DFT results

L12 Pd3Sn, (111)-plane biaxial strain: +0.75% by DFT-PBEsol -> calculated VBM–CBM gap 0.0 eV
Ba2GaVO6 [Fm-3m], on the lattice of Ba2GaTaO6 by DSH -> calculated VBM–CBM gap 3.4 eV
AgAl3 [Pmmm] by SG4 -> calculated VBM–CBM gap 0.0 eV
SiSe2 [Ibam], at 4 GPa by GW (G0W0@HSE06) -> calculated VBM–CBM gap 2.7 eV; vs lab value: SiSe2 (phase not stated) at ambient pressure: band gap = 2.4 eV